adsorbed CH₃NCH₂ on Si-terminated C54-TiSi₂(111) / detailed balance with unit sticking on optB88-vdW//rev-vdW-DF2 (remark: the same calculation in rev-vdW-DF2 missed its lab check on binding energies) / log10(k_des/s⁻¹) at 200 °C 0.6 / log10(k_des/s⁻¹) at 300 °C 3.6 / log10(k_des/s⁻¹) at 400 °C 5.7
reaction Ru(CH3C(CH2)C(CH2)CH2)(CO)3* → Ru(CO)3* + CH3C(CH2)C(CH2)CH2* on Ru/Si-terminated CsCl-type RuSi(110) / optB88-vdW//rev-vdW-DF2 (remark: this method puts whole depositions too far uphill) / energy of reaction with all species adsorbed separately -0.10 eV
the gas-phase reaction Be(NMe2)2 → BeH(NMe2) + MeN=CH2 / transition-state theory on ωB97M(2)//PBE0-D3(BJ) (remark: not checked against measurements; the saddle lies below the separated products) / log10 k∞ (s⁻¹) at 200 °C -5.5 / log10 k∞ (s⁻¹) at 300 °C -2.1 / log10 k∞ (s⁻¹) at 400 °C 0.3
interstitial Cu in amorphous Y₂Si₂O₇, charge -1, Fermi level at mid-gap, mean over cells' lowest sites / DD-PBE0 on r2SCAN geometries (remark: not checked against measurements; a learned potential made the glass; the glass settled further in some cells) / dissolution energy with respect to a free Cu atom 0.82 eV
gas-phase reaction CH2CCHCCH → CH2CCCCH + H / a collision-limit estimate on ωB97M(2)//PBE0-D3(BJ) with Lindemann falloff (remark: not checked against measurements) / log₁₀ kub (s⁻¹), upper bound at T = 300 °C and p(N₂) = 100 Pa -15.3
Rh2Si-terminated MnP-type RhSi(101) / 2.6 O atoms per nm² / Rh2Si-terminated MnP-type RhSi(101) junction, listed from the bottom up, close-packed rows parallel, the two leads aligned / r2SCAN + Landauer transport (remark: this method missed its lab check on sharp joins of pure metals; an idealized interface; may not be converged; sensitive to the cell, as the crystal has few channels; a lower structure may exist) / specific resistance 12.2 fΩ m² / mean reflection coefficient for electrons 68.8 % / Landauer–Büttiker conductance per unit area 0.05662 ×10¹⁵ S/m²
otherwise H-terminated Si(110), band of the umbrella of SiH3 bonded to Ge (one mode per cell) at the reacting site after the step SiH4(g) → SiH3* + H* (at two bonded surface atoms (bare Ge and bare Ge)), 1.3 nm² cell / DFT-PBEsol (remark: the product may have lower forms) / ν̃_harm 803 cm-1
InGaZnO₄ in P2/m, Hf_{In}–Oᵢ, Ga and Zn ordered in rows, charge 0, spin 1/2, on the In site with 6 O at a mean 2.19 Å, about Cs symmetry, nucleus: In with 6 O at 2.13 to 2.28 Å, 3.04 Å from the atom with the most spin, mean of 2 alike / PBEsol on HSE06 geometries (remark: this charge is never the stable one; the isotropic part lacks core polarization) / isotropic part of the ¹¹⁵In hyperfine interaction -11.6 MHz / axial component of the ¹¹⁵In hyperfine tensor, (A∥ − a_iso)/2 -0.22 MHz
the reaction CHCHCHC* → CCHCHC* + H* on Si-terminated NbSi2(10-12) / rev-vdW-DF2 (remark: this method missed its lab check) / reaction barrier measured from the adsorbed reactant 0.81 eV
Al–ligand bond cleavage on Al-terminated Al₃Ti(110) (Al(CH₃CH(CH₂)CH₃)F* → AlF* + CH₃CH(CH₂)CH₃*) / optB88-vdW//rev-vdW-DF2 (remark: the same calculation in rev-vdW-DF2 missed its lab check; the top lies below the separated reactants or products) / reaction barrier measured from the adsorbed reactant 0.50 eV
bare alpha-Al₂O₃ (0001), C atom (bonded to H and 3 F) of intact adsorbed CHF3, coverage 0.73 per nm² / r2SCAN ΔSCF on r2SCAN+rVV10 geometries (remark: not checked against measurements; less sure, as electrons probably drifted into a level that the hole pulls down) / ΔBE(C 1s) vs. C bonded to H and 3 F in CHF₃(g) -0.86 eV / final-state (screening) part of the C 1s shift (relative to C bonded to H and 3 F in gaseous CHF3) -1.45 eV
hydrogenated amorphous silicon carbonitride (SiCN:H) with 21% H (modelled as Si46N32C26H28), one HF molecule, at one cell's lowest site, centred 2.01 Å from the nearest atom of the undisturbed glass, closest contact H to N 1.62 Å / PBE0-D3(BJ) on r2SCAN+rVV10 geometries (remark: not checked against measurements; the glass is a bond-switching model; for the intact gas, which may also react with the glass) / incorporation energy relative to the isolated gas species (negative if bound) -0.65 eV
amorphous-phase Ga₂O₃, Ga atom (with a share of the trapped electrons; neighbours O at 1.88, 1.90 and 1.91 Å; nearest metal Ga at 2.49 Å; 3.48 Å from the defect) at interstitial H (charge -1; as a hydroxyl; nearest metals Ga at 2.6 Å, Ga at 2.6 Å, Ga at 2.8 Å, Ga at 2.8 Å and Ga at 2.9 Å) / DFT (r2SCAN) (remark: a learned potential made the glass; metals trap two of the electrons, and in HSE06 such forms are almost never as stable as charge +1) / defect-induced increase in the s-electron population of the atom's sphere 0.12
Pbcn-phase HfO₂ with Mn substituting 6.25% of the cations, compensated by O vacancies at 3.12% of O sites, stress-free, one quasi-random Hf30Mn2O62 cell / r2SCAN+rVV10 (remark: not checked against measurements) / energy relative to the polar orthorhombic Pca2_1 phase 95.6 meV per formula unit
α-quartz SiO2 in P3221, interstitial Pt, charge 0 / DFT (r2SCAN) / Bader charge of one O atom 3.7 Å from the defect center -1.62 e
amorphous SiBCN with 8 at.% H (Si₂₈B₂₄N₅₄C₈H₁₀ model), one triplet O2 molecule, at one cell's lowest site, centred 2.82 Å from the nearest atom of the undisturbed glass, closest contact O to H 2.57 Å / PBE0-D3(BJ) on r2SCAN+rVV10 geometries (remark: not checked against measurements; the glass is a bond-switching model; the search can miss sites where the gas takes an electron or reacts) / incorporation energy relative to the isolated gas species (negative if bound) -0.27 eV
the gas-phase ion-pair formation e⁻ + Pd(OH) → Pd⁺ + OH⁻ + e⁻ / PBE0-D3(BJ)//ωB97X-D3(BJ) (remark: not checked against measurements) / thermochemical reaction threshold ΔE(0 K) 9.01 eV
the aqueous cleavage of the Si-N bond of Si(NH2)3-NH2 (a cluster model of silicon nitride) by OH⁻, 3 further explicit waters, etchant at 1 mol/L, associative path / DLPNO-CCSD(T)/CBS//B3LYP-D4 plus ωB97M-V/SMD solvation (remark: this method missed its lab check; in ωB97M-V/SMD it lies below a neighboring minimum, so is no barrier from that side) / ΔG(isolated reactants → TS3) at 25 °C with Si-N bond breaking and H transfer in TS3 32.6 kJ/mol
c-[C(C(CH₃)₂)CHCHC(CH₃)(O)CHCH]* → c-[C(C(CH₂)(CH₃))CHCHC(CH₃)(O)CHCH]* + H* on Ru(10-11) / rev-vdW-DF2 / TS C···H distance (bond cleavage) 1.50 Å / ν‡ (magnitude of the imaginary frequency, fixed slab) 958 cm-1 / q_Bader(ads) at the TS -1.06 e / zero-point energy correction to the forward activation energy -0.14 eV
gas-phase reaction MoCl3(OH)2 → MoCl2(OH)2 + Cl / ωB97M(2)//PBE0-D3(BJ) / ΔH_diss(298 K) of the bond 247.9 kJ/mol
gas-phase dissociation n-C3F7OCF=CF2⁻ → CF3CF2CFOCFCF2 + F⁻, parent molecule: perfluoro(propyl vinyl ether) / ωB97M-V//ωB97X-D3(BJ) (remark: not checked against measurements) / dissociation energy at 0 K 2.29 eV
uncovered (110) face of molybdenum, surface Mo atom (bonded to 10 Mo, and to O of the adsorbate; 0.1 Å above the adsorbate-free surface's top heavy atom; one of 2 alike) beside intact adsorbed MeCHO, coverage 0.89 per nm² / r2SCAN on r2SCAN+rVV10 geometries / atoms-in-molecules (AIM) charge on Mo in the ground state 0.23 e / Bader atomic charge q(Mo) in the core-hole final state, hole charge counted -0.20 e / initial-state Mo 3d5/2 CLS range over like atoms (max − min) 0.14 eV
a-Al₂O₃/a-In₃GaZn₂O₈ stack, In atom (bonded to 5 O at 2.00 to 2.34 Å; 2.7 Å into the amorphous In3GaZn2O8 from the interface) in a stack / PBEsol ΔSCF on HSE06 geometries (remark: atoms' shifts narrowly missed their lab check; one small model of the interface) / In 3d CLS vs. mean BE inside a-In₃GaZn₂O₈ -0.02 eV / In 3d BE shift due to initial-state effects, relative to the average BE inside the a-In₃GaZn₂O₈ layer -0.10 eV / final-state screening component of the In 3d XPS shift from the mean line in the bulk-like region of the amorphous In₃GaZn₂O₈ 0.08 eV
c-In₂O₃, point defect Bᵢ, charge +3, no free-carrier scattering, 1e20 defects/cm³ / PBEsol (partly with r2SCAN force constants) + T-matrix and Boltzmann transport (remark: the same calculation in r2SCAN missed its lab check on dopants that give free carriers; the defect's scattering is probably a little low) / average inverse relaxation time for phonon-defect scattering at 0.5 THz (force-constant change ΔK only) 0.23 ns⁻¹ / average inverse relaxation time for phonon-defect scattering at 1 THz (force-constant change ΔK only) 4.0 ns⁻¹ / average inverse relaxation time for phonon-defect scattering at 1.5 THz (force-constant change ΔK only) 24 ns⁻¹ / average inverse relaxation time for phonon-defect scattering at 2 THz (force-constant change ΔK only) 80 ns⁻¹ / average inverse relaxation time for phonon-defect scattering at 3 THz (force-constant change ΔK only) 140 ns⁻¹ / average inverse relaxation time for phonon-defect scattering at 4 THz (force-constant change ΔK only) 130 ns⁻¹